Calculated properties

rev-vdW-DF2 gives an ordered monolayer of the thiol C10H5F17S (R-SH → RS* + H*, R = 1H,1H,2H,2H-perfluorodecyl, H* on a surface anion) on clean rutile TiO2(110) (grafting density 3.49 molecules/nm², 2 per simulation cell) (remark: this kind of calculation missed its lab check; sensitive to the slab's thickness; such changes were mostly too negative; protons moved, so the layer isn't quite the equation's product) a work function shift ΔΦ on coating (vacuum-level step, excluding band bending) of 0.18 eV.
CCSD(T)//ωB97X-D3(BJ) predicts that the gas-phase dissociative electron attachment e⁻ + CoCl2(NHMe2) → CoCl2⁻ + HNMe2 (remark: not checked against measurements) has a 0 K thermochemical threshold energy of -1.02 eV.
CCSD(T)//ωB97X-D3(BJ) gives the formation of CH3SiCl(CH3)SiF2CH3 from SiCl(CH3)3 and SiF2 via gas-phase insertion a reaction enthalpy ΔHr (298 K) of -124.7 kJ/mol.
rev-vdW-DF2 gives (CH3)3CNH2 adsorbed on the Ru(0001) surface precovered with 9.8 × 10^14 O atoms/cm² (in-plane cell area 1.02 nm²) (remark: this method missed its lab check on clean surfaces) a ΔE_ads (negative for stable adsorption) of -1.68 eV and a ΔE_ads relative to the clean surface (positive = weaker adsorption) of -0.25 eV.
DFT-r2SCAN gives substitutional Ti (for Cu) at the Al-terminated θ-CuAl2 (001) ‖ TiN (001) coincidence-site interface (substituting for Cu 2.2 Å from the interface plane, one solute atom per 0.72 nm², matched at 1:4 surface cells, rotated by 0°, TiN strained by 0.3% and 0.3%) (remark: not checked against measurements; an idealized interface, with no sites tried inside the TiN) a ΔE_seg from a substitutional site in bulk CuAl2 (negative = attractive) of -0.44 eV.
RPBE//rev-vdW-DF2 predicts that HI adsorbed on Ru/Si-terminated CsCl-type RuSi(110) precovered with 5.1 I per nm² (0.97 nm² cell) (remark: the same calculation in rev-vdW-DF2 missed its lab check on clean surfaces) has a ΔE_ads (negative for stable adsorption) of 0.35 eV and a ΔE_ads relative to the clean surface (positive = weaker adsorption) of 0.37 eV.
TASK on r2SCAN geometries predicts that Ta_Ga-doped α-Ga2O3 (R-3c) at 3.12% Ga-site occupancy (1.3×10^21 cm^-3) (neutral dopant array, unrelaxed cell (undoped r2SCAN lattice), site symmetry 1, SOC off) (remark: not checked against measurements; another form is close in energy, and other methods may prefer it; dopant states pin the Fermi level, so the carrier count is an estimate) has a band centre of the minority-spin Ta d states in the conduction band above the VBM of 7.10 eV, a bottom of the minority-spin tantalum d level in the conduction band above the valence band edge of 6.87 eV, an upper band edge of the Ta d level (minority spin) in the CB above the VB edge of 7.46 eV, an occupation of the minority-spin Ta d state in the CB of 0.0 % and an on-site Ta contribution to the minority-channel Ta d state in the conduction band of 62 %.
r2SCAN ΔSCF on r2SCAN+rVV10 geometries gives an O atom (in C5H7O; bonded to C, and to 3 Ti of the surface) of reacted acetylacetone (enol) (split into C5H7O (on Ti), O (on Ti) and H (on Ti)) on bare Ti(0001) slab (surface concentration Γ = 0.84 nm⁻²) (remark: its lab check passed, but had no case like this; other products may be lower) an O 1s binding energy (referenced to the Fermi level, calibrated to one measured line) of 531.63 eV.